Calculations on the reaction SiH3CH3(g) + H* → SiH2CH3* + H2(g) (exchange with a surface group; the molecule's Si atom gives one of its own H atoms to the leaving group, and takes the surface's) at a surface Si atom on Si(110):H (1.25 nm² surface cell) with rev-vdW-DF2//r²SCAN+rVV10 (remark: not checked against measurements) yield an adsorption energy before reaction (negative if bound) of -0.23 eV, a reaction energy (from the separated reactants to the separated products) of -0.11 eV, a reaction energy (from the separated reactants to the adsorbed products, before desorption) of -0.17 eV and a desorption energy of the gaseous product of 0.05 eV.